Computed values

Task: estimate the CAM-B3LYP result for MgCu2In2S5 [P1] (P1 order).
Answer: theoretical band gap 3.9 eV

Q: What does AM05 give for Zr3TiIn2C2 [P3m1]?
A: The electronic density of states near the Fermi level (within about 0.2 eV) is 0.297 states/eV per atom.

Task: estimate the optB88-vdW result for C6H9BrN2Se2 [C2/c] (remark: doubtful).
Answer: directional harmonic mean hole mass ⟨1/m_h*⟩⁻¹ 3.167 m₀

Task: estimate the HSE06 hybrid DFT result for In2Ga2BAs5 [Cm] (-2% uniaxial strain along [100]).
Answer: unit-cell parameter a 12.98 Å, unit cell dimension b 3.984 Å, unit-cell parameter c 9.825 Å, crystal density 5.587 g/cc, avg. NN distance r_NN 2.337 Å and minimum first-shell distance around In 2.569 Å

Task: estimate the r2SCAN meta-GGA result for CoReAs2 [P63/mmc].
Answer: bulk modulus B_0 190 GPa

Task: estimate the GGA-PBEsol result for CsKTeSe [P3m1] (-1.2% uniaxial strain along [11-20]).
Answer: average electron effective mass 0.29 m₀

Q: What does DFT-LDA give for Sb2AsTe [R-3m]?
A: The cell volume per atom is 27 A^3/atom.

Q: What does PET-OMat-S (machine-learned potential) give for Ir7Ag [Fmm2]?
A: The Voigt–Reuss–Hill shear modulus is 108.0 GPa, the VRH Young's modulus is 288.7 GPa, the Poisson's ratio (Voigt–Reuss–Hill average) is 0.336, the longitudinal wave velocity of the polycrystalline aggregate is 4.644 km/s, the S-wave velocity of the polycrystalline material is 2.307 km/s and the elastic Debye temperature θ_D is 313.5 K.